First-principles data

PBEsol predicts that Sr2CuN2O8 in C2/m has a volume of 12.8 Å³ per atom.

PET-OMat-S (machine-learned potential) predicts that Fe2NiPd in P4/nmm has a volume of 12.5 Å³ per atom.